YBC (space group Cmcm)
functional: r2SCAN+rVV10
calculated density: 4.79 g/cm3
ΔE vs. competing phases: 52 meV per atom
E_coh: 6.69 eV atom⁻¹
N(E_F): 0.18 per eV per atom

chalcopyrite MgGeP2
functional: DFT (r2SCAN)
calculated density: 2.99 g/cm3
ΔE vs. competing phases: 4 meV per atom
E_coh: 3.49 eV atom⁻¹
experiment: MgGeP2 (sphalerite, F-43m): density = 2.92 g/cm³ (298 K, X-ray)

Li2MoTe3 (space group Pma2, #28)
functional: DFT (r2SCAN)
calculated density: 5.25 g/cm3
ΔE vs. competing phases: 42 meV per atom
E_coh: 3.31 eV atom⁻¹
N(E_F): 0.14 per eV per atom

HfTiSbSe6 (space group P2/m, #10)
functional: r2SCAN+rVV10
calculated density: 6.06 g/cm3
ΔE vs. competing phases: 29 meV per atom
E_coh: 4.41 eV atom⁻¹
N(E_F): 0.29 per eV per atom

Sr2La3Fe2Nb2P2N7 (space group I4/mmm, #139)
functional: DFT (r2SCAN)
calculated density: 5.86 g/cm3
E_coh: 5.60 eV atom⁻¹
N(E_F): 0.028 per eV per atom

Fe3Ni (space group P4/mmm, #123)
functional: DFT (r2SCAN)
calculated density: 8.11 g/cm3
ΔE vs. competing phases: 25 meV per atom
E_coh: 4.70 eV atom⁻¹
N(E_F): 0.56 per eV per atom

Tm3ScS6 (space group F222, #22)
functional: DFT (r2SCAN)
calculated density: 5.17 g/cm3
ΔE vs. competing phases: 3 meV per atom

CaZr5C3 (space group P3m1, #156)
functional: DFT (r2SCAN)
calculated density: 5.36 g/cm3
ΔE vs. competing phases: 87 meV per atom
E_coh: 6.58 eV atom⁻¹
N(E_F): 0.40 per eV per atom

CaGe2Bi2 (space group Pbcm, #57)
functional: DFT (r2SCAN)
calculated density: 7.15 g/cm3
ΔE vs. competing phases: 131 meV per atom
E_coh: 3.13 eV atom⁻¹
N(E_F): 0.20 per eV per atom

InAlS3 (space group P61)
functional: DFT (r2SCAN)
calculated density: 3.32 g/cm3
ΔE vs. competing phases: -11 meV per atom
E_coh: 3.99 eV atom⁻¹

V3W5Cu2 (space group R-3m, #166)
functional: DFT (r2SCAN)
calculated density: 13.67 g/cm3
ΔE vs. competing phases: 224 meV per atom
E_coh: 6.02 eV atom⁻¹
N(E_F): 0.63 per eV per atom

Co3Pt (space group P-6m2, #187)
functional: DFT (r2SCAN)
calculated density: 12.65 g/cm3
ΔE vs. competing phases: 130 meV per atom
E_coh: 4.95 eV atom⁻¹
N(E_F): 0.78 per eV per atom

GeN2 (space group I-4m2, #119)
functional: DFT (r2SCAN)
calculated density: 5.01 g/cm3
E_coh: 3.90 eV atom⁻¹

Zn3Fe2Ga4Te12 (space group I-42m, #121)
functional: r2SCAN+rVV10
calculated density: 5.67 g/cm3
ΔE vs. competing phases: 42 meV per atom
E_coh: 3.05 eV atom⁻¹

molybdenite (MoS2) (space group P6_3/mmc, #194)
functional: r2SCAN+rVV10
calculated density: 4.90 g/cm3
ΔE vs. competing phases: -258 meV per atom
E_coh: 5.04 eV atom⁻¹
experiment: density = 4.9 g/cm³ (given as specific gravity), cohesive energy = 5.13 eV per atom (heats of formation)

Li2AgF6 (space group P4_2/mnm, #136)
functional: DFT (r2SCAN)
calculated density: 3.89 g/cm3
ΔE vs. competing phases: -2 meV per atom
E_coh: 3.23 eV atom⁻¹

SrZn3O4 (space group P2_1, #4)
functional: DFT (r2SCAN)
calculated density: 5.34 g/cm3
E_coh: 4.15 eV atom⁻¹

LiZn2ScS4 (space group Pmn2_1, #31)
functional: r2SCAN+rVV10
calculated density: 3.10 g/cm3
ΔE vs. competing phases: 136 meV per atom
E_coh: 4.06 eV atom⁻¹

Zn2CrS4 (space group R3m, #160)
functional: r2SCAN+rVV10
calculated density: 3.91 g/cm3
ΔE vs. competing phases: 170 meV per atom
E_coh: 3.56 eV atom⁻¹
N(E_F): 0.35 per eV per atom

YAlO3 (space group Pnma, #62)
functional: DFT (r2SCAN)
calculated density: 5.35 g/cm3
ΔE vs. competing phases: -2 meV per atom
E_coh: 6.88 eV atom⁻¹
experiment: density = 5.35 g/cm³ (perovskite, from unit-cell volume)

InTaF3 (space group Cmm2, #35)
functional: DFT (r2SCAN)
calculated density: 6.25 g/cm3
ΔE vs. competing phases: 51 meV per atom
E_coh: 5.05 eV atom⁻¹
N(E_F): 0.19 per eV per atom

Ca5MgMn2As2F10 (space group R-3m, #166)
functional: r2SCAN+U
calculated density: 3.60 g/cm3
ΔE vs. competing phases: 80 meV per atom

ScZrN (space group P6_3mc, #186)
functional: DFT (r2SCAN)
calculated density: 5.33 g/cm3
ΔE vs. competing phases: 38 meV per atom
E_coh: 6.26 eV atom⁻¹
N(E_F): 0.38 per eV per atom

YMg3P3 (space group P-31m, #162)
functional: r2SCAN+rVV10
calculated density: 2.75 g/cm3
E_coh: 3.94 eV atom⁻¹

TcFe2Co (space group Cmcm)
functional: DFT-PBEsol
calculated density: 10.30 g/cm3
ΔE vs. competing phases: -7 meV per atom
N(E_F): 0.85 per eV per atom

In3Sn2As3 (space group R3m)
functional: r2SCAN+rVV10
calculated density: 5.61 g/cm3
ΔE vs. competing phases: 41 meV per atom
E_coh: 3.24 eV atom⁻¹
N(E_F): 0.03 per eV per atom

LaHfO2(AsO4) (space group Pc, #7)
functional: r2SCAN+rVV10
calculated density: 7.14 g/cm3
ΔE vs. competing phases: 45 meV per atom
E_coh: 6.47 eV atom⁻¹

NiIn2Sb3 (space group P2)
functional: r2SCAN+rVV10
calculated density: 6.30 g/cm3
ΔE vs. competing phases: 53 meV per atom
E_coh: 3.27 eV atom⁻¹
N(E_F): 0.18 per eV per atom

MnCrF7 (space group C2, #5)
functional: r2SCAN+U+rVV10
calculated density: 3.97 g/cm3
ΔE vs. competing phases: 1 meV per atom

BaMgSn2Se6 (space group P-1, #2)
functional: DFT (r2SCAN)
calculated density: 4.29 g/cm3
ΔE vs. competing phases: 92 meV per atom
E_coh: 3.50 eV atom⁻¹

CuNi9O10 (space group P-1)
functional: hybrid DFT (HSE06)
calculated density: 6.83 g/cm3
ΔE vs. competing phases: 21 meV per atom

Zn2PN3 (space group Cc, #9)
functional: DFT (r2SCAN)
calculated density: 5.42 g/cm3
ΔE vs. competing phases: 29 meV per atom
E_coh: 3.97 eV atom⁻¹